According to r2SCAN ΔSCF on r2SCAN+rVV10 geometries, a surface Ta atom (bonded to 5 N, and to O of the adsorbate; 0.6 Å below the adsorbate-free surface's top heavy atom; one of 2 alike) beside intact adsorbed acetic acid on distorted, bare (100) slab of cubic TaN (surface concentration Γ = 0.65 nm⁻²) (remark: its lab check passed, but had no case like this; the thin slab distorts; the surface is metastable, as it has a lower form; the slab is probably too thin, so it may be 0.4 eV off; its calibration, in a metal, may not carry over; at best metastable, as a reacted form is lower) has a core-level Ta 4f7/2 binding energy (from the Fermi level, calibrated to one measured line) of 23.97 eV.